Calculated properties

PBE0-D3(BJ)//ωB97X-D3(BJ) predicts that the gas-phase ion-pair formation e⁻ + AsCl2(NHMe) → AsCl(NHMe)⁺ + Cl⁻ + e⁻ (remark: not checked against measurements) has a thermochemical threshold energy at 0 K of 6.89 eV.

r2SCAN-D4//ωB97X-D3(BJ) gives the gas-phase dissociative ionization e⁻ + B(OMe)3 → B(OMe)2⁺ + OCH3 + 2 e⁻ (remark: not checked against measurements) a thermochemical threshold energy at 0 K of 11.59 eV.

PBE0-D3(BJ)//ωB97X-D3(BJ) gives the gas-phase dissociative electron attachment e⁻ + AlMe(SiMe3) → Al(SiMe3) + CH3⁻ (remark: not checked against measurements) a thermochemical threshold energy at 0 K of 2.39 eV.

PBE0-D3(BJ)//ωB97X-D3(BJ) gives the gas-phase ion-pair formation e⁻ + SiFCl2I → SiFClI⁺ + Cl⁻ + e⁻ (remark: not checked against measurements) a thermochemical threshold energy at 0 K of 8.94 eV.

B2GP-PLYP-D3(BJ)//ωB97X-D3(BJ) gives the gas-phase dissociative ionization e⁻ + YH2 → YH⁺ + H + 2 e⁻ (remark: not checked against measurements) a thermochemical threshold energy at 0 K of 8.79 eV.

PBE0-D3(BJ)//ωB97X-D3(BJ) gives the gas-phase dissociative electron attachment e⁻ + PbMe2 → PbMe⁻ + CH3 (remark: not checked against measurements) a thermochemical threshold energy at 0 K of 1.16 eV.

r2SCAN-D4//ωB97X-D3(BJ) predicts that the gas-phase ion-pair formation e⁻ + SiCl(OMe)2 → Si(OMe)2⁺ + Cl⁻ + e⁻ (remark: not checked against measurements) has a thermochemical threshold energy at 0 K of 7.74 eV.

ωB97M-V//ωB97X-D3(BJ) predicts that the gas-phase dissociative electron attachment e⁻ + GaCl3(NH3) → GaCl2(NH3)⁻ (as loosely held pieces) + Cl (remark: not checked against measurements) has a thermochemical threshold energy at 0 K of 2.01 eV.

CCSD(T)//ωB97X-D3(BJ) gives the gas-phase dissociative ionization e⁻ + MoMe(CO) → Mo(CO)⁺ + CH3 + 2 e⁻ (remark: not checked against measurements) a thermochemical threshold energy at 0 K of 8.93 eV.

ωB97M-V//ωB97X-D3(BJ) predicts that the gas-phase dissociative ionization e⁻ + CH2CN → CHCN⁺ + H + 2 e⁻ (parent molecule: cyanomethyl radical) (remark: not checked against measurements) has a thermochemical threshold energy at 0 K of 15.01 eV.

PBE0-D3(BJ)//ωB97X-D3(BJ) predicts that the gas-phase dissociative ionization e⁻ + ZnH(NMe2) → ZnH + NMe2⁺ + 2 e⁻ (remark: not checked against measurements; a ground state's spin is unsure; the ion is taken intact, though it has a lower isomer) has a thermochemical threshold energy at 0 K of 11.48 eV.

r2SCAN-D4//ωB97X-D3(BJ) gives the gas-phase dissociative electron attachment e⁻ + InCl2(NMe2) → InCl2 + NMe2⁻ (remark: not checked against measurements) a thermochemical threshold energy at 0 K of 1.68 eV.

B2GP-PLYP-D3(BJ)//ωB97X-D3(BJ) predicts that the gas-phase dissociative electron attachment e⁻ + GaCl2(StBu) → GaCl(StBu)⁻ + Cl (remark: not checked against measurements) has a thermochemical threshold energy at 0 K of 1.66 eV.

r2SCAN-D4//ωB97X-D3(BJ) gives the gas-phase dissociative ionization e⁻ + MoCp(OH)2 → MoCp(OH) + OH⁺ + 2 e⁻ (remark: not checked against measurements; a ground state's spin is unsure) a thermochemical threshold energy at 0 K of 16.72 eV.

CCSD(T)//ωB97X-D3(BJ) gives gas-phase formation of a rearranged NSi2H6⁺ ion via e⁻ + GaCl2(NSi2H6) → GaCl2 + NSi2H6⁺ + 2e⁻ (remark: not checked against measurements) a thermochemical threshold energy at 0 K of 9.86 eV.

r2SCAN-D4//ωB97X-D3(BJ) predicts that the gas-phase dissociative ionization e⁻ + ZnEtCl → ZnCl + C2H5⁺ + 2 e⁻ (remark: not checked against measurements) has a thermochemical threshold energy at 0 K of 11.02 eV.

ωB97M-V//ωB97X-D3(BJ) gives the gas-phase dissociative electron attachment e⁻ + CoCl2(PMe3) → CoCl(PMe3) + Cl⁻ (remark: not checked against measurements) a thermochemical threshold energy at 0 K of -0.01 eV.

PBE0-D3(BJ)//ωB97X-D3(BJ) predicts that electron-impact cracking of TaCl4(OAc) gas to TaCl4⁺ + OAc + 2e⁻ (remark: not checked against measurements) has a thermochemical threshold energy at 0 K of 11.26 eV.

r2SCAN-D4//ωB97X-D3(BJ) gives the dissociative attachment process e + HfCl(NH2)2 → Cl + Hf(NH2)2⁻ in the gas phase (remark: not checked against measurements) a thermochemical threshold energy at 0 K of 5.29 eV.

ωB97M-V//ωB97X-D3(BJ) gives the gas-phase dissociative ionization e⁻ + SnMe3(OiPr) → SnMe3⁺ + OiPr + 2 e⁻ (remark: not checked against measurements) a thermochemical threshold energy at 0 K of 9.87 eV.

ωB97M-V//ωB97X-D3(BJ) gives dissociative ionization of gaseous Ni(CO)3(OH2) by electron impact to give Ni(CO)3 + H2O⁺ + 2 e⁻ (remark: not checked against measurements) a thermochemical threshold energy at 0 K of 12.65 eV.

ωB97M-V//ωB97X-D3(BJ) predicts that the gas-phase dissociative ionization e⁻ + RuCpCl(CO) → RuCp(CO) + Cl⁺ + 2 e⁻ (remark: not checked against measurements) has a thermochemical threshold energy at 0 K of 17.03 eV.

PBE0-D3(BJ)//ωB97X-D3(BJ) gives the gas-phase dissociative electron attachment e⁻ + MoOClBr → MoClBr + O⁻ (remark: not checked against measurements) a thermochemical threshold energy at 0 K of 5.06 eV.

PBE0-D3(BJ)//ωB97X-D3(BJ) predicts that the S⁺ + P + 2e⁻ channel in the electron ionization of gas-phase PS (remark: not checked against measurements) has a thermochemical threshold energy at 0 K of 14.89 eV.